DFT results

* lautite (CuAsS) in Pnma, (010) surface, 5.7 Å film: GGA-PBE mean nearest-neighbor separation 2.214 Å, z_max − z_min of the slab's atomic positions 4.076 Å, shortest interatomic distance 2.165 Å
* Ir3Ni2 in C2/m, (100) surface, 11.3 Å film: GGA-PBEsol mean nearest-neighbor separation 2.535 Å, z_max − z_min of the slab's atomic positions 10.19 Å, shortest interatomic distance 2.520 Å
* Mo3RbTe3 (0001) surface in P63/m, 6.9 Å thick film: GGA-PBEsol mean nearest-neighbor separation 2.785 Å, z_max − z_min of the slab's atomic positions 4.780 Å, shortest interatomic distance 2.446 Å
* WMo2 in I4/mmm, (110) surface, 11.1 Å film: GGA-PBEsol mean nearest-neighbor separation 2.649 Å, z_max − z_min of the slab's atomic positions 8.709 Å, shortest interatomic distance 2.621 Å
* B2NP (11-20) surface in R3m, 5.8 Å thick film: GGA-PBE mean nearest-neighbor separation 1.577 Å, z_max − z_min of the slab's atomic positions 5.480 Å, shortest interatomic distance 1.436 Å
* ordered Hg0.5Zn0.5S (11-20) surface in P3m1, 3.9 Å thick film: GGA-PBEsol mean nearest-neighbor separation 2.296 Å, z_max − z_min of the slab's atomic positions 2.557 Å, shortest interatomic distance 2.244 Å
* ordered Zr0.8Ti0.2C (100) surface in C2/m, 14.2 Å thick film: GGA-PBE mean nearest-neighbor separation 2.212 Å, z_max − z_min of the slab's atomic positions 12.96 Å, shortest interatomic distance 1.995 Å
* wurtzite InN in P63mc, (11-20) surface, 9.0 Å film: GGA-PBE mean nearest-neighbor separation 2.140 Å, z_max − z_min of the slab's atomic positions 7.258 Å, shortest interatomic distance 2.084 Å
* FePbRu2 (110) surface in Fm-3m, 8.8 Å thick film: GGA-PBEsol mean nearest-neighbor separation 2.557 Å, z_max − z_min of the slab's atomic positions 7.613 Å, shortest interatomic distance 2.489 Å
* HfSe4Ta in C2/m, 2D sheet, 2-layer: PBE+D3(BJ) mean nearest-neighbor separation 2.614 Å, vertical height h between the lowest and highest atoms 9.392 Å, mean interlayer spacing ⟨d⟩ 6.108 Å
* NbP (100) surface in I41md, 10.0 Å thick film: GGA-PBEsol mean nearest-neighbor separation 2.463 Å, z_max − z_min of the slab's atomic positions 8.406 Å, shortest interatomic distance 2.381 Å
* L10 FeNi (110) surface in P4/mmm, 8.9 Å thick film: GGA-PBE mean nearest-neighbor separation 2.480 Å, z_max − z_min of the slab's atomic positions 7.075 Å, shortest interatomic distance 2.464 Å
* moncheite (PtTe2), (10-10)-oriented surface, 10.5 Å thick film: GGA-PBEsol mean nearest-neighbor separation 2.640 Å, z_max − z_min of the slab's atomic positions 9.028 Å, shortest interatomic distance 2.635 Å
* SeZn, film with its surfaces parallel to the (11-20) planes, roughly 8 Å in thickness, outermost Se sites occupied by Te: GGA-PBE mean nearest-neighbor separation 2.490 Å, vertical height h between the lowest and highest atoms 6.920 Å, substituent–host NN distance in the slab 2.577 Å
* Al2CoNi (001) surface in Cmcm, 8.2 Å thick film: GGA-PBE mean nearest-neighbor separation 2.442 Å, z_max − z_min of the slab's atomic positions 6.323 Å, shortest interatomic distance 2.394 Å
* FeMoSi2 (100) surface in P21, 9.3 Å thick film: GGA-PBEsol mean nearest-neighbor separation 2.346 Å, z_max − z_min of the slab's atomic positions 8.151 Å, shortest interatomic distance 2.257 Å